DFT results

a-Al2O3 with an OH site density of 7.2 sites/nm², Mo(CO)6 adsorbed on a full inhibitor layer of 1-octanethiol (bound by OctSH + OH* → C8H17S* + H2O; 4.5 per nm²), less one molecule per cell,, simulation cell cross-section 1.11 nm²; ωB97M-V//r2SCAN+rVV10 (remark: not checked against measurements; one patch of a glass that a learned potential made; the slab has a lower form); energy change on adsorption of the intact molecule (negative if bound) -0.48 eV